r²SCAN+rVV10 run on NbTiCN in P-6m2, #187 finished: electronic density of states near the Fermi level (within about 0.4 eV) = 0.465 states/eV per atom